Computed values

When unstrained Ag (Fm-3m) is measured, the resistivity is 1.62 μΩ cm (bulk). When metallic silver (uniaxial strain ε = +2% along [110]) is calculated with r2SCAN meta-GGA, the room-temperature resistivity is 2 uOhm cm.
We ran DFT (PBEsol) on Ti2MoAl3 (space group Cmmm) and found that its room-temperature resistivity is 21 uOhm cm.
When intermetallic TaRhRu₂ (space group I4̄m2) is calculated with DFT (PBEsol), the room-temperature resistivity is 18 uOhm cm.
We ran r2SCAN meta-GGA on intermetallic AgCu₂Al (space group I4/mmm) and found that its room-temperature resistivity is 5 uOhm cm.